Calculated properties

Compound  Theory  Remark  Result
gas-phase reaction HfEt(OMe)3 → HfH(OMe)3 + C2H4  transition-state theory on ωB97M-V//PBE0-D3(BJ)  not checked against measurements  log10[k∞(300 °C)/s⁻¹] -1.3; log10[k∞(400 °C)/s⁻¹] 0.8
the gas-phase reaction AlH2(SiH3) → AlH + SiH4  transition-state theory on CCSD(T)//PBE0-D3(BJ)  not checked against measurements  log10[k∞(400 °C)/s⁻¹] -1.5
gas-phase reaction In(NMe2)3 → InH(NMe2)2 + MeN=CH2  transition-state theory on CCSD(T)//PBE0-D3(BJ)  not checked against measurements  log10[k∞(300 °C)/s⁻¹] -1.4; log10[k∞(400 °C)/s⁻¹] 0.8